Calculated properties

| Crystal | Symmetry | System | Method | Remark | Magnetic moment per atom [μB per atom] | experimental value |
|---|---|---|---|---|---|---|
| CrAl4 | - | (101) film, about 12 Å thick ({215} on the underlying tetragonal axes), with Au for the outermost Al | GGA-PBEsol | doubtful | 0.34 | - |
| Fe7 Ir1 | I4/mmm, #139 | (100) surface plane, thickness t = 6.0 Å | GGA-PBEsol | - | 2.34 | - |
| Nb1 O4 V1 | P-42_1m, #113 | - | vdW-DF | - | 0.33 | - |
| Fe3 Si1 | P6_3/mmc, #194 | - | r²SCAN+SOC | - | 1.66 | Fe3 Si1 (D0_3, Fm-3m): saturation moment per atom = 1.27 μB (6.5 K, bulk, prepared at 800 C) |
| TiAuAl | - | (11-20) film, about 11 Å thick, with Sn for the outermost Al | rev-vdW-DF2 | - | 0.08 | - |
| Li2 N2 U1 | P-3m1, #164 | - | PBEsol+D4 | - | 0.32 | - |
| Ca3 Ni2 O6 | I4/mmm, #139 | - | BEEF-vdW | - | 0.17 | - |
| Ti3Ga2 | C2/m | - | N12 | - | 0.00 | - |
| U2Pt2In | P42/mnm | - | GGA-PBEsol | - | 0.62 | - |
| Al1 C2 Cr4 Ge1 | P-6m2, #187 | (11-20) surface plane, thickness t = 5.7 Å | HSE | - | 1.34 | - |
| Co2 Fe3 Ni1 Pt4 | Pmm2, #25 | (110) surface plane, thickness t = 8.6 Å | r²SCAN | - | 1.62 | - |
| Co6 Fe1 Ni5 | Immm, #71 | (001) surface plane, thickness t = 10.3 Å | r²SCAN | - | 1.50 | - |
| Ag1 Cu1 Ni2 Ru2 | Pm, #6 | - | GGA-PBEsol | - | 0.36 | - |
| Hf2 Se10 V2 Zr1 | C2/m, #12 | nanosheet, layer number N = 1 | BEEF-vdW | - | 0.15 | - |
| I3 Ni1 | P321, #150 | - | HSE | doubtful | 0.06 | - |
| Ge3 Ni1 Ti4 | I4/mcm, #140 | (100) surface plane, thickness t = 9.7 Å | GGA-PBEsol | - | 0.00 | - |
| Sb1 Tm1 | Fm-3m, #225 | (001) surface plane, thickness t = 12.2 Å | PBEsol+U+SOC | doubtful: the run may have ended in a false, metastable or unconverged electronic or spin state | 0.87 | - |
| Al1 Fe2 | I4_1/amd, #141 | (001) surface plane, thickness t = 5.6 Å | GGA-PBEsol | - | 1.41 | - |
| Mn3 Ni1 Sn8 | P422, #89 | - | GGA-PBEsol | not the ground state | 0.47 | - |
| LiCrSe2 | - | (11-20) film, about 7 Å thick ({110} on the underlying cubic axes), with Na for the outermost Li | EV93 | - | 0.75 | - |
| Mn1 S4 Sn1 | P2/m, #10 | nanosheet, 3 monolayers | HSE | - | 0.50 | - |
| Hf1 Te6 V1 Zr1 | Cm, #8 | - | rVV10 | - | 0.18 | - |
| Ni1 Pd5 | P4/mmm, #123 | (110) surface plane, thickness t = 5.8 Å | HISS | - | 0.54 | - |
| Fe5Si | P-3m1 | (10-10) surface, 10.2 Å film | HSE | - | 2.30 | - |